* m-zirconium dioxide, fluorine–germanium defect pair (F_i–Ge_Zr), charge 0, spin 1/2, about C1 symmetry, nucleus: Zr with 7 O at 2.08 to 2.36 Å and 1 F at 2.15 Å, 2.21 Å from the atom with the most spin: r2SCAN on HSE06 geometries (remark: a lower, rearranged state exists) ∫(ρ↑ − ρ↓) dV over the atom's Voronoi cell -0.013 electrons
* beta-ZrF4 (100), reaction Zr* + 4 F* + CH3COOH(g) → Zr vacancy + ZrF3(CH3COO)(g) + HF(g) at a top Zr atom (originally bonded to 6 F), lateral cell area of 1.54 nm²: rev-vdW-DF2//r2SCAN+rVV10 (remark: r2SCAN+rVV10 missed its lab check on which materials etch) overall reaction energy per removed atom 2.73 eV
* argutite (germania), osmium substituting for germanium, charge 0, spin 1, about D2h symmetry, nucleus: Ge with 6 O at 1.88 to 1.91 Å, 3.44 Å from the atom with the most spin, mean of 4 alike: r2SCAN on HSE06 geometries (remark: the isotropic part lacks core polarization) ⁷³Ge Fermi contact hyperfine interaction 1.44 MHz, b(⁷³Ge) (hyperfine tensor with A∥ = a + 2b) -0.04 MHz
* GaN(0001), with three Cl for every four top Ga atoms, reaction GaH* + Cl* + H2(g) → GaH2* + HCl(g) at a top Ga atom (originally bonded to 3 N and 2 Cl), 1.05 nm² cell: HSE06-D3(BJ)//r2SCAN+rVV10 (remark: not checked against measurements; a state may be metastable; the polar slab has an unscreened field) energy of reaction for ligand uptake 4.12 eV
* 4H-SiC (space group P6₃mc) in which Cd replaces 2.78% of the C atoms (1.3×10²¹ cm⁻³), neutral dopants periodically arranged on hexagonal sites (4 Si neighbors, symmetry 3m), undoped lattice constants from r2SCAN, SOC omitted: r2SCAN meta-GGA (remark: not checked against measurements; another form is close in energy, and other methods may prefer it) calculated mean position of the second-lowest impurity band in the band gap with respect to the valence band top 1.96 eV, calculated lower edge of the second-lowest in-gap impurity band relative to the valence band maximum 1.66 eV, calculated highest energy of the second in-gap impurity band from the bottom above the top of the valence band 2.63 eV, occupation of the second-lowest in-gap impurity band 80 %, localisation on Cd of the next-to-lowest impurity band in the gap 29 %, fraction on the neighbours of Cd of the second-lowest impurity band in the gap 30 %
* otherwise clean AlSb(110) surface, reaction H2(g) + Cl* → H* + HCl(g) (exchange with a surface group; the molecule's H atom bonds to the surface group's Cl atom, and the rest of the molecule stays on the surface) at a surface Al atom, with an H-terminated Sb neighbour, 1.61 nm² supercell: rev-vdW-DF2//r2SCAN+rVV10 (remark: not checked against measurements; that state lies past the path's highest saddle) ΔE_ads before reaction (negative if bound) -0.07 eV
* (0001)-oriented 4H-SiC with a single OH attached to every outermost silicon atom, Ti atom (in C6H18N3Ti; bonded to 3 N, and to O of the surface) of the adsorbed product of the step O-H* + Ti(NMe2)4 → O-Ti(NMe2)3* + HNMe2, 1.02 nm⁻² coverage: HSE06 ΔSCF on r2SCAN+rVV10 geometries (remark: not checked against measurements; an idealized termination; the product may have lower forms; less sure for a transition metal in a compound) core-level Ti 2p3/2 binding-energy shift (relative to Ti bonded to 4 N in gaseous Ti(NMe2)4) 0.74 eV
* Ge4 S1 Se3 (P-1), magnesium in an interstitial position, ordered alloy: DD-RSH-CAM (remark: a further charge may be stable; a lower state may be missing; this method missed its lab check) highest stable charge state 2 e
* Si(100)-(2×1), with one F on each dimer atom, one impact of a neutral 5 eV F atom, incident along the normal, on a line that passes 1.31 Å from Si 2.5 Å below the top and 0.63 Å from Si 3.9 Å below the top, slab at 0 K: r2SCAN+rVV10 on r2SCAN geometries (remark: not checked against measurements; one trajectory, not a mean) long-term energy change, relaxed F-bearing slab and sputtered species at rest, relative to the intact slab plus the free F projectile -2.23 eV
* W replacing Hf near the interface of amorphous HfO2 on a single WS2 layer, z = 2.2 Å into a-HfO2 (z = 0 at interface 1), bonding neighbors: 7 O: HISS (remark: one site in one model; shallow levels aren't counted; its depth differs with its charge) charge state of lowest formation energy for E_F at the WS2 monolayer VBM 2 e, thermodynamically stable charge state q at E_F = E_c of monolayer WS2 1 e
* Ge(100)-(2×1) with two H atoms per dimer, one at each end, In atom (in C2H6In; bonded to 2 C, and to Ge of the surface) of the adsorbed product of the step Ge-H* + InMe3 → Ge-InMe2* + CH4, 0.78 nm⁻² coverage: HSE06 ΔSCF on r2SCAN+rVV10 geometries (remark: not checked against measurements; the product may have lower forms) XPS chemical shift of In 3d5/2 referenced to In bound to 3 C in gaseous In(CH3)3 -1.29 eV
* solid La(thd)3(bipy), molecular crystal, P-1 symmetry, primitive-cell Z = 2, hypothetical structure with the Dy analogue as template: rev-vdW-DF2 (remark: this method missed its lab check on differences between like compounds; probably too high, as the crystal has no thermal expansion or disorder; a very soft mode may overstate the entropy and pressure) molar sublimation entropy Δ_subS_m(298 K, 1 bar) 364 J/(mol K)
* TiC (titanium carbide) (Fm-3m), (210) surface, 15.5 Å thick slab, stepped cleavage, 4.33 × 9.68 Å surface cell, Ti atom 0.26 Å below the topmost atom on one of the two surfaces: r2SCAN meta-GGA (remark: may depend on the slab's thickness) Bader charge 1.63 e, minimum Ti-C distance 1.955 Å
* reaction Co(EtCp)2(g) + AlCl3(g) + 13/2 H2(g) → CoAl(s) + 7 C2H4(g) + 3 HCl(g): RPBE//rev-vdW-DF2 (remark: this method missed its lab check, putting depositions too far uphill) ZPE-uncorrected reaction energy (electronic energies only) 2.19 eV, Gibbs free energy of reaction at 200 °C and 1 bar partial pressure of each gas 0.78 eV, Gibbs free energy of reaction at 300 °C and 1 bar partial pressure of each gas 0.37 eV, Gibbs free energy of reaction at 400 °C and 1 bar partial pressure of each gas -0.01 eV
* reaction Co(tmeda)Cl2* → Co(tmeda)Cl* + Cl* on Si-terminated CoSi2(111) precovered with 5.4 CH3 per nm², 1.49 nm² cell, tmeda: tetramethylethylenediamine: r2SCAN+rVV10//rev-vdW-DF2 (remark: the same calculation in rev-vdW-DF2 missed its lab check on clean surfaces' barriers; the surface itself rearranges; the barrier may be too low, as DFT didn't follow the whole path; the clean surface was searched harder than the layer) ΔΔE_TS (covered − clean, each vs. gas phase) 0.53 eV
* amorphous HfAl2O5, reaction Hf-O + HCl → Hf-Cl + H-O of one molecule with one Hf-O bond, at one 2.3 Å bond picked for a low transition state, with the attacked Hf bonded to 7 O, and the leaving O to 2 Al and 1 Hf at angles of 99° and 128° to the bond: PBE0-D3(BJ) on r2SCAN+rVV10 geometries (remark: a learned potential made the glass) calculated Γ-point band gap of the cell before the molecule is introduced 6.58 eV
* sphalerite-type cadmium telluride, molybdenum substituting for cadmium, total magnetic moment 3 μB for q = +1 and 4 μB for q = 0: HSE06 hybrid DFT generalized coordinate change ΔQ, charge states +1/0 6.08 amu^½ Å, maximum displacement of any atom between the q = +1 and q = 0 geometries 0.23 Å
* gas-phase ligand exchange via proton transfer TiF4 + CH3C(O)OH → Ti(CH3C(O)O)F3 + HF: ωB97X-D3(BJ) length of the reacting Ti–F bond in the first reactant 1.74 Å, Mayer bond order of the reacting Ti-F bond in the first reactant 0.98, q(Ti) (Hirshfeld, reactant 1) 0.84 e, reacting H-O bond distance in reactant 2 0.97 Å, MBO of the reacting H–O bond in reactant 2 0.95
* heavily doped GaSb (F-43m) with 3.12% substitution of Sb by C ([C] = 5.5×10²⁰ cm⁻³), periodic dopant array, charge state q = 0, cell fixed to the undoped r2SCAN+rVV10 lattice, no SOC: LAK on r2SCAN geometries (remark: not checked against measurements) energy separation of the L valley from the lowest conduction band minimum in the undoped crystal 0.126 eV, energy separation of the Δ valley at 0.81 ΓX from the conduction band edge in the undoped material 0.455 eV
* MgO (magnesium oxide) (Fm-3m), vacancy–scandium defect pair (Va_O–Sc_Mg), charge-state-specific ground-state geometry: HSE06 hybrid DFT (remark: not checked against measurements) (+/0) defect level above the top of the valence band 5.71 eV, ∂(ε(+1/0) − E_VBM)/∂P 9 meV/GPa, pressure coefficient of the depth of the (+1/0) charge transition level below the conduction band edge 55 meV/GPa
* •N≡Ga2Al dangling bond with an added F, near the interface of Si3N4 on polar-face Al0.25Ga0.75N, interface 2 (Si3N4 on N-polar Al0.25Ga0.75N(000-1)), 1.1 Å into the Al0.25Ga0.75N: HISS (remark: one site in one model; one charge is only metastable; a lower structure may be missing; a nearby site is lower; a lower state of another sort isn't counted; involves a charge at which the stack's own anions bond to each other; the carrier is trapped on other atoms nearby; the same calculation in HSE06 missed its lab check) +3/+2 CTL relative to the Al0.25Ga0.75N VBM -0.75 eV
* amorphous Ga-Zn mixed oxide with a molar Ga-to-Zn ratio of 1:2, O atom (bonded to 2 Ga and 2 Zn; 3.63 Å from the defect) at an O vacancy holding one H (charge -1; as H on metal; the missing O was bonded to 1 Ga and 2 Zn; nearest metals Zn at 1.5 Å, Ga at 1.6 Å, Zn at 1.9 Å, Ga at 3.2 Å and Zn at 3.2 Å): r2SCAN meta-GGA (remark: not checked against measurements; a learned potential made the glass; metals trap two of the electrons, and in HSE06 such forms are almost never as stable as charge +1; without the cell's charged background, about 0.2 eV higher per unit of positive charge; with the core hole its sign may differ) O 1s binding energy shift in the initial-state approximation, relative to the O mean in the pristine film 0.04 eV, initial-state O 1s core-level binding energy shift relative to the same atom in the defect-free structure -0.03 eV
* dimerized Si0.5Ge0.5(100) (2×1) with one H adsorbed on every dimer atom, one impact of a neutral 25 eV Ar atom, incident along the surface normal, aim point 0.1 Å from the topmost Si, trajectory 0.50 Å from H (1.4 Å above the top) and 0.10 Å from a top Si, T = 0 K, at peak force on the projectile: r2SCAN meta-GGA (remark: not checked against measurements; one trajectory, not a mean) potential energy with respect to the substrate at rest and the projectile at infinite separation 11.46 eV
* the aqueous conversion of [TiO(C4H6O5)(H2O)4]²⁺ (distorted octahedral, singlet, ligand bound by 1 carboxyl O, protonated at alcohol O and carboxyl O ×2) to [Ti(C4H5O5)(OH)(H2O)4]²⁺ (octahedral, singlet, ligand bound by 1 alcohol O, protonated at carboxyl O ×2), balanced by liquid water; ligand, in any protonation state: L-malate: PBE0-D3(BJ)/SMD//B3LYP-D4 with no outer waters (remark: not checked against measurements) Gibbs energy change under standard-state conditions at 25 °C -20.0 kJ/mol
* bare InP(110), reaction SiH3(NiPr2) → SiH3* + NiPr2* (dissociative adsorption), 1.47 nm² cell: HSE06-D3(BJ)//r2SCAN+rVV10 (remark: r2SCAN+rVV10 missed its lab check on barriers; a lower path may exist) ΔE‡ (from the adsorbed state) 1.19 eV, saddle-point energy relative to the separated reactants 0.15 eV, activation energy for the back reaction 0.78 eV, overall activation energy, largest rise from any state to a later one 1.19 eV
* HfZrO4 (HZO) (Pc), hydrogen–titanium defect pair (H_i–Ti_Hf), polar orthorhombic phase, Hf and Zr in alternate (001) planes, charge -2, spin 1/2, about C1 symmetry, nucleus: Ti with 7 O at 2.05 to 2.51 Å, part of the defect and with the most spin: PBEsol on HSE06 geometries ∫(ρ↑ − ρ↓) dV over the atom's Voronoi cell 0.850 electrons
* a-AlOF, ligand transfer F* + HCOOH → HCOO* + HF, which hands HCOO to a top Al atom (originally bonded to 4 F and 2 O), lateral cell area of 1.39 nm²: rev-vdW-DF2//r2SCAN+rVV10 (remark: r2SCAN+rVV10 missed its lab check on barriers; a higher saddle may lie on the way; one site of one small amorphous model; other bonds change too; the barrier may be largely the molecule's release from another site; the starting site has a lower form) barrier height measured from the adsorbed state 2.32 eV
* amorphous In-Ga-Zn oxide (In:Ga:Zn = 1:3:6), O atom (bonded to 1 Ga and 2 Zn; 3.36 Å from the defect) at an O vacancy holding one H (charge -1; as H on metal; the missing O was bonded to 1 Ga and 3 Zn; nearest metals Zn at 1.9 Å, Zn at 2.0 Å, Ga at 2.1 Å, Zn at 2.7 Å and Ga at 2.8 Å): r2SCAN meta-GGA (remark: not checked against measurements; a learned potential made the glass; metals trap two of the electrons, and in HSE06 such forms are almost never as stable as charge +1; without the cell's charged background, about 0.2 eV higher per unit of positive charge; with the core hole its sign may differ) O 1s binding energy shift in the initial-state approximation, relative to the O mean in the pristine film -0.05 eV, initial-state O 1s core-level binding energy shift relative to the same atom in the defect-free structure -0.07 eV
* van der Waals heterobilayer of MgCl2 on SnS2, antiparallel, AbC CbA stacked, stacking listed bottom to top, anions in uppercase, layers strained to a common in-plane lattice constant: HSE06-D3(BJ) on r2SCAN+rVV10 geometries (remark: not checked against measurements) change in electrostatic potential from the bottom vacuum to the top vacuum 31.7 mV
* two-layer HfSSe on ZrS2 heterostructure in the AbC BaC stacking, with S-Hf-Se sequence from the bottom in the top layer, stacking listed bottom to top, anions in uppercase, layers strained to a common in-plane lattice constant: HSE06 on r2SCAN+rVV10 geometries (remark: not checked against measurements) calculated bandgap energy 1.23 eV
* WSe2, recoiling Se atom, 2H polytype, bonded to 3 W, 150-atom cell at 0 K, at r2SCAN+rVV10's lattice, kicked about 3° off the line of one of its bonds, towards that neighbour, 3° from pointing at a bonded neighbour, 46° from the c axis, on a line that passes 0.1 Å from the W atom 2.5 Å ahead, one trajectory after a recoil of 35.7 eV: r2SCAN molecular dynamics potential energy increase ΔU with respect to the ideal lattice after 692.94 fs 18.42 eV, potential energy increase ΔU with respect to the ideal lattice after 1040.77 fs 17.15 eV
* wurtzite aluminum nitride (P63mc), vacancy–silicon defect pair (Va_Al–Si_Al), charge 0, spin 1, about C1 symmetry, nucleus: Si with 4 N at 1.69 to 1.80 Å, part of the defect, 5.01 Å from the atom with the most spin: r2SCAN on HSE06 geometries (remark: the isotropic part lacks core polarization) ²⁹Si a_iso 0.62 MHz, anisotropic HF interaction constant b for ²⁹Si (defined by A∥ = a + 2b) -0.20 MHz